First-principles data

Q: What does AM05 give for orthorhombic Ti4SnGeO12 [No. 21] (remark: doubtful: the cell and its end members may not have kept one structure)?
A: The E_mix (ref. Ti2SnO6 and Ti2GeO6, both C222) is 2.392 meV per atom.